DFT results

solution-phase reaction H2O2 + Ti(OH)3(NH2) → NH3 + Ti(OH)3(OOH) (solvent: water), pure water as a continuum only, non-dissociated solutes at 1 mol/L by ωB97M-V/SMD//B3LYP-D4 (remark: checked against only a few measurements) -> Gibbs energy of reaction at 25 °C -15.9 kJ/mol, electronic energy of reaction -8.0 kJ/mol
pre-reactive complex for gas-phase ligand exchange between RhCl(PF3)2 and AlH(CH3)2 to form RhH(PF3)2 and Al(CH3)2Cl, S = 0 by ωB97X-D3(BJ) -> Al-Cl distance (bond that the reaction forms) 2.28 Å, Al-Cl Mayer bond order (bond that the reaction forms) 0.64
rutile modification of TiO2, (100) film strained 50% of the way to the lattice of RuO2, space group Pnn2, the ideal rutile cell's axes by PBEsol (remark: the same calculation in PBEsol on the r2SCAN+rVV10 structure missed its lab check) -> optical permittivity along a 7.42, optical permittivity along b 7.33, optical permittivity along c 8.26
a-SiC:H with 42 at.% H (modeled as Si40C44H60), reaction Si-Si + NH3 → Si-NH2 + H-Si of one molecule with one Si-Si bond, minimum from a search over such bonds by rev-vdW-DF2 on r2SCAN+rVV10 geometries (remark: the same calculation in r2SCAN+rVV10 missed its lab check on reaction energies; the glass is a bond-switching model) -> reaction energy (from the free gas and the empty glass, negative if favourable) -0.27 eV
gas-phase reaction Al(C2H5)2I → AlH(C2H5)I + C2H4 by ωB97M-V//PBE0-D3(BJ) (remark: this method missed its lab check) -> reaction enthalpy at 298 K 126.6 kJ/mol
HfZrO4 (Pc), La on Hf's site, polar orthorhombic phase, Hf and Zr in alternate (001) planes, charge +2, spin 3/2, about C1 symmetry, nucleus: Zr with 7 O at 2.03 to 2.28 Å, 7.65 Å from the atom with the most spin by DD-PBE0 on HSE06 geometries (remark: a lower, rearranged state exists; the defect's images may have set the spin's place; the isotropic part is numerically unsure by about 3 MHz; the isotropic part lacks core polarization) -> isotropic ⁹¹Zr hyperfine coupling a -4.69 MHz
atomic iodine overlayer on the Si/Ti-terminated (131) surface of C54-phase TiSi2 (a < b < c setting), slab area 1.11 × 10⁻¹⁴ cm² per cell by RPBE//rev-vdW-DF2 (remark: not checked against measurements) -> mean formation energy per adsorbate (6.3 per nm², against I2(g)) -1.14 eV, mean formation energy per adsorbate (7.2 per nm², against I2(g)) -0.92 eV, mean formation energy per adsorbate (8.1 per nm², against I2(g)) -0.74 eV
β-Si3N4, C incorporated on the Si sublattice, charge +1, spin 1/2, about Cs symmetry, nucleus: N with 3 Si at 1.73 to 1.75 Å, 2.77 Å from the atom with the most spin, mean of 2 alike by PBEsol on HSE06 geometries -> isotropic ¹⁴N hyperfine coupling a 5.30 MHz, axial ¹⁴N hyperfine coupling b (A∥ = a + 2b) 5.02 MHz, quadrupole coupling eQVzz/h of ¹⁴N -1.53 MHz, net spin on the atom (in its Voronoi cell) 0.093 electrons
L12 HfIr3 by TASK (remark: not checked against measurements) -> product ρλ of resistivity and mean free path (constant mean free path) 8.42 ×10⁻¹⁶ Ω m²
monoclinic ZrO2 (P2_1/c, No. 14), C interstitial, charge +1, spin 1/2, about C1 symmetry, nucleus: Zr with 7 O at 2.08 to 2.24 Å and 1 C at 2.39 Å, 2.39 Å from the atom with the most spin by PBEsol on HSE06 geometries (remark: this charge is never the stable one; the isotropic part is numerically unsure by about 3 MHz; the isotropic part lacks core polarization) -> isotropic ⁹¹Zr hyperfine coupling a 25.5 MHz
(0001)-oriented wurtzite Al0.67Sc0.33N between short-circuited nitrogen-terminated VN(111) electrodes, 8-cation-layer film, minority cations ordered in zigzag chains, NaCl-type VN electrodes strained to the film's lattice, monodomain, sharp interfaces by r2SCAN+rVV10 (remark: not checked against measurements) -> mean out-of-plane polar cation-anion offset in the bulk 0.50 Å
gaseous GaH2Br, name: bromodihydridogallium by binary-encounter-Bethe (BEB) theory on Hartree-Fock orbitals with an ωB97M-V threshold (remark: not checked against measurements) -> total electron-impact ionization cross section at 100 eV 7.40 Å², total electron-impact ionization cross section at 200 eV 5.74 Å², total electron-impact ionization cross section at 500 eV 3.43 Å², total electron-impact ionization cross section at 1000 eV 2.13 Å²
bare Mo(110) vs. a-SiO2 (4.1 OH/nm²), initial uptake of trimethylindium with no inhibitor, precursor partial pressure 10 Pa by transition-state theory on rev-vdW-DF2//r2SCAN+rVV10 (no better than guessing on published processes) (remark: this method missed its lab check on sticking probabilities; first steps on ideal surfaces, not a film's selectivity; one patch of a glass that a learned potential made; the slab has a lower form; this approach missed its lab check on selectivity; uptake on Mo(110) may be too high) -> log10 of the uptake rate on Mo(110) over that on SiO2 (150 °C) 0.1, log10 of the uptake rate on Mo(110) over that on SiO2 (250 °C) 0.6, log10 of the uptake rate on Mo(110) over that on SiO2 (350 °C) 1.2
Be-substituted m-phase HfO2 (P21/c) with a Be cation fraction of 9.38% and a compensating O-vacancy fraction of 4.69%, zero pressure, one Hf29Be3O61 SQS by r2SCAN+rVV10 -> effective coordination number of Be 3.0, mean bond length of Be 1.553 Å, effective coordination number of Hf 6.5, mean bond length of Hf 2.116 Å, effective coordination number of O 3.0, mean bond length of O 2.037 Å
gaseous Mo(CO)2(CNMe), name: dicarbonyl(methyl isocyanide)molybdenum by PBE0-D3(BJ)//ωB97X-D3(BJ) (remark: not checked against measurements; a ground state's spin is unsure) -> adiabatic ionization energy 6.92 eV
zinc blende SiC, Na diffusing interstitially, path: the lowest for long-range travel, charge +1 by PBEsol (remark: not checked against measurements) -> migration barrier 1.86 eV, migration volume (positive if pressure raises the barrier) 1.0 Å³, slope of the migration barrier with tensile biaxial strain in the (001) plane -17 meV/%, slope of the migration barrier with tensile strain under uniaxial stress along [110] (minimum over orientations) -83 meV/%, slope of the migration barrier with tensile strain under uniaxial stress along [110] (maximum over orientations) 65 meV/%
H interstitial near the SiO2/Si(001) interface (model 2), interface 2, 1.9 Å deep in Si, 2 bonded Si neighbours when charged +1, 1 when charged -1 by HISS (remark: one site in one model; the same calculation in HSE06 missed its lab check) -> effective correlation energy U (charge 0) 0.43 eV
metathesis reaction PtCl2(CO)2 + Al(CH3)3 → Pt(CH3)Cl(CO)2 + Al(CH3)2Cl in the gas phase by PBE0-D3(BJ)//ωB97X-D3(BJ) (remark: not checked against measurements) -> activation enthalpy at 298 K (from separated reactants, singlet path) -8.3 kJ/mol
amorphous mixed oxide of indium, gallium and zinc in the atomic proportions 2:1:2, In atom (bonded to 6 O at 2.11 to 2.26 Å), pristine structure from quench run 4 by r2SCAN with semicore states (remark: such values missed their lab check, which had only other elements; a learned potential made the glass) -> quadrupole coupling C_Q of ¹¹⁵In -61 MHz
gas-phase reaction Zr(NMe2)2(OiPr)2 → Zr(NMe2)(OiPr)2 + NMe2 by PBE0-D3(BJ) (remark: not checked against measurements) -> bond dissociation enthalpy at 298 K 344.3 kJ/mol, reaction entropy at 298 K and 1 bar 190 J/(mol K)
pseudomorphic Ir film on Rh(100), 3 monolayers by r2SCAN+rVV10 -> work function 5.71 eV, shortest distance from the first layer to substrate Rh 2.70 Å, Bader charge per atom of the first layer -0.06 e, magnitude of the top layer's Hirshfeld spin moment per atom 0.00 μB, top layer's d-band centre relative to the Fermi level -2.19 eV
Ni(CO)4 adsorbed on Si-terminated NiSi2(111) by rev-vdW-DF2 -> Ni-C bond length within the adsorbate 1.81 Å, C-O bond length within the adsorbate 1.15 Å
TiAl (P4/mmm), C migration by the interstitial mechanism, at the highest saddle for diffusion within the (001) plane, C next to 2 Al and 2 Ti by r2SCAN (remark: run without spin, though r2SCAN would give the crystal moments) -> shortest C-Al distance 1.90 Å, shortest C-Ti distance 2.10 Å, distance of C from the nearest ideal Al site 1.52 Å, length of C's hop 1.41 Å
in-layer Ga interstitial in free-standing GaSe monolayer by HSE06 -> most stable charge with Fermi level in mid gap 1 e, highest stable charge 1 e, lowest stable charge -1 e